First-principles data

With TPSS, we obtain for F6 Hf1 V1 (Fm-3m) a max. atomic spin moment m<sub>s</sub> of 2.639 μB. Calculations on Sc4AsSe4 (C2/m) with LDA yield a ΔE<sub>f</sub> of -1.80 eV/atom. With GGA-PBEsol, we obtain for Ga4 Ni1 Ru2 Y1 (R-3m) (using the YCo<sub>2</sub>NiGa<sub>4</sub> cell parameters) a second-order elastic constant C<sub>33</sub> of 178.3 GPa, a second-order elastic constant C<sub>44</sub> of 87.03 GPa, a Voigt-Reuss-Hill Poisson ratio ν<sub>VRH</sub> of 0.333, a longitudinal sound velocity v<sub>l</sub> (polycrystalline) of 5.424 km/s, a transverse acoustic velocity v<sub>T</sub> in polycrystalline form of 2.712 km/s and a θ<sub>D</sub> from elastic constants of 370.5 K. Calculations on Ag5 Ni3 (Cmmm) (spin-unpolarized) with GGA-PBEsol yield a cell length a of 7.708 Å, a lattice parameter b of 7.795 Å, a c of 3.795 Å, a mass per unit volume of 10.42 g/cm^3 and an average nearest-neighbor distance of 2.666 Å. With HISS, we obtain for Bi1 Pd8 Sn2 (C2/m) a calculated band-gap energy of 0.00 eV. Calculations on TaRuFeTl (F-43m) with HSE yield a ΔE<sub>f</sub> of 0.29 eV/atom. With PBEsol+D3(BJ), we obtain for Al4 Ga1 N1 P4 (Imm2) (-1% strain applied along the [001] axis) a calculated band-gap energy of 0.53 eV. Calculations on Al6 Cu1 Ni1 Ru2 (Amm2) with GGA-PBEsol yield a D(E) averaged from about 0.2 eV below to about 0.2 eV above E<sub>F</sub> of 0.469 states/eV per atom. Calculations on Bi2 O5 Sn1 (Cmc2<sub>1</sub>) with r²SCAN yield a median energy of optical excitations of 6.886 eV. Calculations on In3GaTeSe2S (Cm) (Cm order with 50% unlike pairs) with r2SCAN+D3(BJ) yield a CBM effective mass of 0.15 m0. With HSE, we obtain for Ge4 Pt1 (P3<sub>1</sub>21) an average volume per atom of 17.8 A^3/atom. With GGA-PBEsol, we obtain for AgH2OCl (Pmma) (+2% biaxial strain in the (001) plane) a CBM effective mass of 0.36 m0.